## Ni6Si2B [P-62m]
r²SCAN results
shear modulus G: 87 GPa
Young's modulus: 232 GPa

## SrCa2Pb4S7 [C2/m], face: (3 1 1)
a search for surface states (r2SCAN+rVV10) results
computed total in-gap energy width of surface states: 0.00 eV
computed extension of filled surface states into the gap from the valence band edge: 0.00 eV
computed intrusion of empty surface bands into the bulk gap: 0.00 eV

## (11-20) ZnAlSbSe surface [R3m]
r2SCAN+rVV10 results
ionisation energy: 5.21 eV

## (10-11) Li3La2As3 surface [P6_3/mcm]
r2SCAN+rVV10 results
surface energy per unit area: 0.88 J/m²

## BaCoAl4 [Pmma], (001) surface, no spin
r²SCAN results
surface energy per unit area: 0.70 J/m²

## Ni8Cu3ZnGa2Ge5 [Pm]
r²SCAN results
net magnetic moment μ: 0.00 μB per atom

## (110) ScTi8N9 surface [I4/mmm]
r²SCAN results
surface energy per unit area: 1.40 J/m²

## Ca6Cd2As2S5 [R-3m]
r²SCAN results
optical dielectric constant calculated with r2SCAN: 6.05

## PbSn2O6 [P42/mnm]
r²SCAN results
net magnetic moment μ: 0.00 μB per atom

## TlIn2F7 [Imm2]
r2SCAN+rVV10 results
bulk modulus B: 43 GPa

## LiNiVO4 [P4122], start: r²SCAN
DFT (r2SCAN) results
starting DFT (r2SCAN) gap for G0W0: 2.05 eV

## Li2Ca2MgSn2Te6 [R3m]
r²SCAN results
shear modulus G: 17 GPa
Young's modulus: 44 GPa

## PtZnAl4As4 [I-4]
r²SCAN results
net magnetic moment μ: 0.00 μB per atom

## wurtzite aluminium phosphide, substitutional silicon on the phosphorus site (Si_P)
the study of a defect in HSE06 (with r2SCAN+rVV10's lattice and size correction) results
EC − ED (HSE06): 2.65 eV
HSE06 defect acceptor level above the VBM: 0.76 eV
HSE06 trap depth of the deepest defect level, relative to the nearest band edge: 0.76 eV

## NaInI3 [R-3]
r2SCAN+rVV10 results
bulk modulus B: 12 GPa

## (001) Lu2MgHfN4 surface [I4/mmm]
r²SCAN results
surface energy per unit area: 1.37 J/m²